Calculated properties

HSE06 (relaxed in HSE06) run on one N atom replacing one O atom in amorphous In-Zn oxide (In:Zn atomic ratio 1:5), at the oxygen site bound to zinc at 2.00 and 2.11 Å and to indium at 2.15 and 2.21 Å prior to defect formation (remark: a learned potential made the glass; not checked against measurements, and a related check on crystals missed; the RPA puts such levels lower in energy; one site in one model) finished: (+/-) level's depth below the conduction band minimum = 0.39 eV
r2SCAN run on InGaZnO4 (amorphous), O atom (bonded to 1 In, 2 Ga and 1 Zn; to 2 Ga and 1 Zn without the defect; 2.32 Å from the defect) at interstitial H (charge -1; as a hydroxyl; nearest metals Zn at 2.3 Å, Zn at 2.5 Å, Ga at 2.6 Å, Zn at 2.6 Å and Ga at 2.7 Å) (remark: such values missed their lab check; a learned potential made the glass; metals trap two of the electrons, and in HSE06 such forms are almost never as stable as charge +1) finished: C_Q (e²qQ/h) of ¹⁷O = 2.94 MHz, asymmetry parameter of the nuclear quadrupole interaction = 0.80
r2SCAN run on nickel silicide (NiSi) in Pnma, no. 62, point defect N_i, energetically preferred site, N with 2 Si and 3 Ni neighbors finished: lowest of the three local vibrational mode energies of N (host atoms fixed) = 64 meV, intermediate ħω of the three localized N modes in a rigid host lattice = 67 meV, ħω_max of the three N modes (fixed host) = 92 meV
r2SCAN run on amorphous In-Ga-O with In:Ga = 1:2, In atom (bonded to 5 O; to 6 O without the defect; 2.30 Å from the defect) at an O vacancy (charge 0; the missing O was bonded to 2 In and 2 Ga; nearest metals Ga at 1.5 Å, In at 1.9 Å, In at 2.3 Å, Ga at 2.5 Å and Ga at 3.4 Å) (remark: not checked against measurements; a learned potential made the glass; with the core hole its sign may differ) finished: initial-state In 1s core-level binding energy shift relative to the In average in the defect-free film = -0.27 eV, In 1s binding energy shift in the initial-state approximation, relative to the same atom without the defect = 0.44 eV